{"formula": "hafnium zirconium chromium nitride HfZrCrN3", "sg": "#156", "xc": "r²SCAN+rVV10", "remark": "doubtful: it includes the strain energy of another functional's geometry", "heat of formation [eV per atom]": -1.63}
{"formula": "BeHfSi", "sg": "P63/mmc", "xc": "r²SCAN+rVV10", "remark": "doubtful: it includes the strain energy of another functional's geometry", "heat of formation [eV per atom]": -0.70}
{"formula": "Ni-Hg-Ga compound Ni5Hg4Ga", "sg": "#83", "xc": "PET-OMat-S (machine-learned potential)", "heat of formation [eV per atom]": 0.10}
{"formula": "tantalum tungsten carbide Ta3WC4", "sg": "#12", "case": "C2/m order with 46% unlike pairs", "xc": "r2SCAN", "remark": "doubtful: it includes the strain energy of another functional's geometry", "heat of formation [eV per atom]": -0.48}
{"formula": "Ru-Rh compound RuRh", "sg": "#10", "xc": "LDA", "remark": "doubtful: it includes the strain energy of another functional's geometry", "heat of formation [eV per atom]": 0.04}
{"formula": "hafnium tungsten nitride HfWN2", "sg": "#174", "xc": "r2SCAN", "remark": "doubtful: it includes the strain energy of another functional's geometry", "heat of formation [eV per atom]": -1.19}
{"formula": "strontium bismuth niobium oxide Sr2BiNbO6", "sg": "#87", "xc": "PBEsol", "heat of formation [eV per atom]": -2.56}
{"formula": "yttrium gallium aluminum nitride YGaAlN3", "sg": "#156", "xc": "r2SCAN", "remark": "doubtful: it includes the strain energy of another functional's geometry", "heat of formation [eV per atom]": -1.09}